First-principles data

| formula | system | functional | remark | result |
|---|---|---|---|---|
| 1,3-dimethylimidazol-2-ylidene adsorbed on amorphous SiO2 with 4.1 OH per nm² | molecular adsorption, coverage 0.69 nm⁻² | r2SCAN+rVV10 | this method missed its lab check; one small patch, and a learned potential made the glass; the surface is metastable, as it has a lower form; at best metastable, as a reacted form is lower in r2SCAN+rVV10 | E_ads (negative for stable adsorption) -1.25 eV |
| CH3N* → CH2N* + H* on N/Ti-terminated TiN(100) | - | RPBE//rev-vdW-DF2 | not checked against measurements | reaction energy E_rxn, non-interacting separate adsorbates 0.93 eV |
| NMe3 adsorbed on fluorinated α-Al2O3(0001), with 15.3 bridging F per nm² | coverage 0.73 per nm², intact | ωB97M-V//r2SCAN+rVV10 | not checked against measurements | E_ads (negative for stable adsorption) -0.49 eV |
| reaction Al(C2H5)2(dmap)* → Al(C2H5)(dmap)* + C2H5* on Al-terminated θ-CuAl2(001) | dmap: 1-dimethylamino-2-propoxide | RPBE//rev-vdW-DF2 | the barrier may be far too high, as the path may not begin at the reactant's lowest pose | forward barrier Ea,fwd, referenced to the adsorbed reactant 0.85 eV; apparent activation energy relative to the gas-phase reactant 0.71 eV |